DFT results

| crystal | space group | theory | remark | me* [m0] |
|---|---|---|---|---|
| AlCdAuS3 | Cm, #8 | DFT (PBEsol) | - | 0.14 |
| AsSAt | P21/m | HSE06 hybrid DFT | - | 0.21 |
| ScAsO4 | I41/a, #88 | r2SCAN meta-GGA | - | 0.96 |
| Cs3ClBr2 | P-3m1, #164 | DFT (PBEsol) | - | 0.38 |
| Hg2CdSTe2 | P3m1, #156 | rMGGAC | - | 0.09 |
| AlCa3O4F | I4/mcm, #140 | DFT (PBEsol) | - | 0.44 |
| LiK2P | R3m, #160 | HSEsol | - | 0.21 |
| KBC | P-6m2, #187 | mBEEF | - | 0.23 |
| K4Ca4Bi3As | I4mm | r2SCAN meta-GGA | - | 0.21 |
| KRbGa2Te4 | I422 | rSCAN | - | 0.31 |
| BeMg3N2O | P4/mmm, #123 | r2SCAN meta-GGA | - | 0.28 |
| GeZr2C3 | P3m1, #156 | DFT (PBEsol) | doubtful | 0.53 |